Simulation summary

Formula, Symmetry, Method, Lowest optical-branch frequency at the BZ center (negative for an imaginary mode) [cm⁻¹]
InScK₂O₄, P2/m, SevenNet-0 (machine-learned potential), 105.7